Calculated properties

glassy Si₂₁Sb₁₅Te₆₄ (at.%)
functional: r²SCAN with HSE06's shift
remark: a learned potential made the glass
refractive index at 1550 nm: 3.422

glassy Ge₆As₄₄Sb₁₃Te₃₇ (at.%)
functional: r²SCAN with HSE06's shift
remark: a learned potential made the glass
refractive index at 1550 nm: 4.483